Simulation summary

transition-state theory on r²SCAN+rVV10 predicts that the reaction butanal → butanal* (bound by its C and its O, with one of the surface's OH pulled off it and onto the C in the product's settled form) on amorphous Al2O3 surface bearing 7.2 OH groups per nm² (1.11 nm² surface unit cell, gas-phase pressure of 10 Pa) (remark: this method missed its lab check on sticking probabilities; one patch of a glass that a learned potential made; the slab has a lower form) has a log10 of the reverse rate constant in s⁻¹ at 250 °C of 1.5.
transition-state theory on r²SCAN+rVV10 gives the reaction C8H17S* → C8H17* + S* at a full inhibitor layer of 1-octanethiol (bound by OctSH → C8H17S* + ½ H2; 6.1 per nm²) on clean W(110) surface (1.48 nm² surface unit cell) (remark: this method missed its lab check on layers' densities and losses; the products may lie far above their lowest places; with estimated vibrations) a log10 of the reverse rate constant in s⁻¹ at 250 °C of 9.1.
transition-state theory on rev-vdW-DF2//r²SCAN+rVV10 gives the reaction [C6H6N]* + TiI4 → I* + [C6H6N]TiI3* at a full inhibitor layer of aniline (bound by aniline → C6H6N* + ½ H2; 4.5 per nm²) on bare (100) face of TiN (1.78 nm² surface unit cell, gas-phase pressure of 10 Pa) (remark: not checked against measurements; a higher saddle may lie on the way; a product has no bond to the surface, and might desorb; from a constrained structure, not a true saddle; other bonds change too; with estimated vibrations) a log10 of the reverse rate constant in s⁻¹ at 400 °C of -0.7.
transition-state theory on r²SCAN+rVV10 gives the reaction Ru(tmm)(CO)3 → RuC7H6O3* (in which the surface's O-H bond parts; Ru(tmm)(CO)3 = tricarbonyl(trimethylenemethane)ruthenium) at a full inhibitor layer of aniline (bound by aniline + OH* → C6H6N* + H2O; 3.3 per nm²), less one molecule per cell, on OH-terminated hexagonal La2O3(0001) at a coverage of 10.0 OH nm⁻² (1.20 nm² surface unit cell, gas-phase pressure of 10 Pa) (remark: not checked against measurements; other bonds change too; the slab has a lower form; the surface has many forms, and lower ones may exist; with estimated vibrations) a log10 of the reverse rate constant in s⁻¹ at 250 °C of 5.3.